Computed values

## SiO2(101) (α-cristobalite, 4.9 single silanols/nm²), reaction O-BMe2* + NH3 → O-BMe(NH2)* + CH4 (co-reactant's ligand exchange; following O-H* + BMe3 → O-BMe2* + CH4; the grafted B is bonded to one O of the surface), simulation box cross-sectional area: 1.63 nm2
RPBE//r2SCAN+rVV10 results
remark: not checked against measurements
reactant adsorption energy (negative if bound): -0.52 eV
reaction energy with reactants and products at infinite separation: -1.27 eV
reaction energy from separated reactants to separated products at the most favorable site found: -1.31 eV
reaction energy ΔEr before product desorption, referenced to the separated reactants: -1.16 eV
energy of desorption of the volatile reaction product: -0.10 eV

## bare germanium (001) wafer surface, 2×1 reconstructed, reaction PH3(g) → PH2* + H* (dissociative adsorption; PH2 goes to the B atom and H to the Ge atom) at the two atoms of one dimer (bare Ge and bare B), slab model with a 2.56 nm² lateral cell
RPBE//r2SCAN+rVV10 results
remark: not checked against measurements
adsorption energy before reaction (negative if bound): -0.77 eV
reaction energy from separated reactants to product: -0.87 eV
energy of reaction from isolated reactants to product, at the best site identified: -1.19 eV

## H-terminated Ge(111) (one H per surface Ge atom), etch step (*Ge)GeHF2 + HF(g) → *GeH + GeHF3(g) (HF breaking the last Ge-Ge back bond), simulation box with 1.25 nm² in-plane area
HSE06-D3(BJ)//r2SCAN+rVV10 results
remark: not checked against measurements
reactant adsorption energy (negative if bound): -0.34 eV
ΔE_rxn with reactants and products at infinite separation: 0.24 eV
reaction energy before product desorption (relative to isolated reactants): 0.00 eV
E_des of the gaseous product: 0.24 eV

## (0001) surface of β-Si3N4 terminated by OH (6.0 nm⁻²) and NH (6.0 nm⁻²), etch step (*N)2(*NH)SiF + HF(g) → (*N)2SiF2···*NH2 (HF adding across the Si-N back bond (to *NH)), simulation box with 1.50 nm² in-plane area
HSE06-D3(BJ)//r2SCAN+rVV10 results
remark: not checked against measurements; the surface is metastable, as it has a lower form
reactant adsorption energy (negative if bound): -0.56 eV